Calculated properties

initially clean TiN(100) surface with Cl added to a coverage of 2.8 × 10¹⁴ cm⁻², recoil ejection of TiCl from the surface, T = 0 K, supercell area 0.71 nm², outward normal recoil of the whole TiCl species, with its Ti atom 2.31 Å deeper than the topmost atom and 5 Ti–N bonds to the surface; r2SCAN molecular dynamics (remark: not checked against measurements); estimated asymptotic outward kinetic energy of TiCl for an initial recoil energy of 8.573 eV: 0.23 eV; estimated asymptotic outward kinetic energy of TiCl for an initial recoil energy of 9.045 eV: 0.58 eV; estimated asymptotic outward kinetic energy of TiCl for an initial recoil energy of 11.63 eV: 3.09 eV